Calculated properties

With PET-MAD-S 1.6 (machine-learned potential), we obtain for the (110) surface of InGaBi2 (I-42d) (4.6 Å film) a surface energy per unit area of 0.3 J m⁻².
With PBEsol+SOC, we obtain for hexagonal RbNiBr3(10-10) (P63/mmc) (slab thickness = 6.3 Å) (remark: not the ground state; doubtful: it includes the strain energy of another functional's geometry) a surface energy per unit area of 0.1 J m⁻².
With hybrid DFT (HSE06), we obtain for orthorhombic HfSnGe2O8(010) (Cmmm) (slab thickness = 9.9 Å) a surface energy per unit area of 1.3 J m⁻².
Calculations on monoclinic Rb5H3Cl2(100) (C2/m) (slab thickness = 12.5 Å) with DFT (r2SCAN) yield a surface energy per unit area of 0.3 J m⁻².
With WC, we obtain for tetragonal YCu4Al2(101) (I4/mmm) (slab thickness = 7.9 Å) (remark: doubtful: it includes the strain energy of another functional's geometry) a surface energy per unit area of 1.6 J m⁻².
Calculations on the (100) surface of Au2Al (Pnma) (6.8 Å film) with MACE-MPA-0 (machine-learned potential) yield a surface energy per unit area of 0.9 J m⁻².
Calculations on monoclinic FeSbTe(001) (P21/c) (slab thickness = 17.6 Å) with DFT (PBEsol) yield a surface energy per unit area of 0.9 J m⁻².
With DFT (LDA), we obtain for the (100) surface of YNi2Al2 (I4/mmm) (6.0 Å film) (remark: doubtful: it includes the strain energy of another functional's geometry) a surface energy per unit area of 1.8 J m⁻².
With DFT (PBEsol), we obtain for monoclinic La3NPSb(001) (P21/m) (slab thickness = 9.2 Å) a surface energy per unit area of 0.7 J m⁻².
With TPSS, we obtain for orthorhombic Al3PAs2(110) (Cmc21) (slab thickness = 11.9 Å) (remark: doubtful: it includes the strain energy of another functional's geometry) a surface energy per unit area of 0.7 J m⁻².
With DFT (PBEsol), we obtain for tetragonal VPd5Au2(100) (I4/mmm) (slab thickness = 5.9 Å) a surface energy per unit area of 1.8 J m⁻².
With DFT (PBEsol), we obtain for the (100) surface of Mg3Si2 (P43212) (7.8 Å film) a surface energy per unit area of 0.8 J m⁻².